Simulation summary

crystal & symmetry & case & functional & power reflection coefficient at 589 nm [%] & n at 589 nm & Im(ñ) at 589 nm & n at 193 nm & Im(ñ) at 193 nm \\
\hline
trigonal Hf$_{3}$Ta$_{2}$WN$_{6}$ & P3m1 & +1.5% [11$\bar{2}$0] uniaxial strain & DFT (PBEsol) & 41.99 & 2.906 & 2.186 & 2.614 & 1.728 \\
trigonal MoSn$_{4}$C$_{5}$ & P3m1 & - & BEEF-vdW & 33.74 & 3.503 & 0.932 & 1.967 & 2.388 \\